Fe2Co2Al7 [I4/mmm] was studied in r2SCAN meta-GGA, where its shear modulus G equals 115 GPa and its E equals 278 GPa. Pt11InGe24 [P2/m] was studied in r2SCAN meta-GGA, where its shear modulus G equals 51 GPa and its E equals 133 GPa. Within r2SCAN meta-GGA, SrGd2O4 [Pnma] is found to have a shear modulus G of 61 GPa and an E of 153 GPa. Pd8Ge [I4/mmm] was studied in r2SCAN meta-GGA, where its shear modulus G equals 30 GPa and its E equals 85 GPa. Th4Ru7Sb6 [Im-3m] was studied in r2SCAN meta-GGA, where its shear modulus G equals 81 GPa and its E equals 206 GPa. Ti15VO24 [P1] was studied in r2SCAN meta-GGA, where its shear modulus G equals 96 GPa and its E equals 254 GPa. In the lab, Rh (Fm-3m) shows a shear modulus of 147 GPa (fcc, 298 K, annealed) and a Young's modulus of 372 GPa (298 K). face-centered cubic Rh was studied in r2SCAN meta-GGA, where its shear modulus G equals 163 GPa and its E equals 411 GPa. Tb7CoI12 [R-3] was studied in r2SCAN+rVV10, where its shear modulus G equals 15 GPa and its E equals 36 GPa. Within r2SCAN meta-GGA, Hf4NbN5 [P-6m2] is found to have a shear modulus G of 170 GPa and an E of 425 GPa. Within r2SCAN meta-GGA, Y2NiRh4B4 [Fmmm] is found to have a shear modulus G of 99 GPa and an E of 251 GPa. Within r2SCAN+rVV10, Cu3NbTe4 [I-42m] is found to have a shear modulus G of 12 GPa and an E of 33 GPa. ordered Zr1.5Ti0.5Cu [P4mm] was studied in r2SCAN meta-GGA, where its shear modulus G equals 49 GPa and its E equals 129 GPa. Within r2SCAN meta-GGA, Ti3RuPd4 [P4/mmm] is found to have a shear modulus G of 62 GPa and an E of 169 GPa. Within r2SCAN meta-GGA, Li24RhNb7O32 [Cm] is found to have a shear modulus G of 64 GPa and an E of 159 GPa. Y4Rh7As6 [Im-3m] was studied in r2SCAN meta-GGA, where its shear modulus G equals 64 GPa and its E equals 168 GPa. Within r2SCAN meta-GGA, ordered CuTe0.75Se0.25 [Pmm2] is found to have a shear modulus G of 11 GPa and an E of 30 GPa. La2C2Se [C2/c] was studied in DFT (PBEsol), where its shear modulus G equals 33 GPa and its E equals 86 GPa. Fe(CH6N4S)2(SCN)2 [P-1] was studied in r2SCAN+rVV10, where its shear modulus G equals 10 GPa and its E equals 27 GPa. Within r2SCAN meta-GGA, Pd8In2Te [P4/mmm] is found to have a shear modulus G of 50 GPa and an E of 134 GPa. Within r2SCAN meta-GGA, Rb3CuO2 [P21/c] is found to have a shear modulus G of 10 GPa and an E of 28 GPa. BiSbO4 [Pnna] was studied in r2SCAN+rVV10, where its shear modulus G equals 49 GPa and its E equals 130 GPa. PbGeS2 [Pmc21] was studied in r2SCAN+rVV10, where its shear modulus G equals 25 GPa and its E equals 62 GPa. Y2SbS [Pnma] was studied in DFT (PBEsol), where its shear modulus G equals 45 GPa and its E equals 113 GPa. TaRu2 [Pnma] was studied in r2SCAN meta-GGA, where its shear modulus G equals 120 GPa and its E equals 314 GPa. Sr3Ga3N5 [C2/c] was studied in r2SCAN meta-GGA, where its shear modulus G equals 44 GPa and its E equals 114 GPa. ZrCuCd [P4/nmm] was studied in r2SCAN meta-GGA, where its shear modulus G equals 35 GPa and its E equals 94 GPa. Na2ZrS3 [C2/m] was studied in r2SCAN meta-GGA, where its shear modulus G equals 32 GPa and its E equals 78 GPa. AgZn2InTe4 [I-42m] was studied in r2SCAN+rVV10, where its shear modulus G equals 18 GPa and its E equals 49 GPa. ordered Ag2Te0.5Se2.5 [P-1] was studied in r2SCAN+rVV10, where its shear modulus G equals 9 GPa and its E equals 24 GPa. Within r2SCAN+rVV10, AgSn3Te4 [R-3m] is found to have a shear modulus G of 15 GPa and an E of 41 GPa. YBe3As3 [R-3] was studied in r2SCAN+rVV10, where its shear modulus G equals 54 GPa and its E equals 133 GPa. Within r2SCAN+U, double perovskite Ba2MnWO6 is found to have a shear modulus G of 68 GPa and an E of 175 GPa.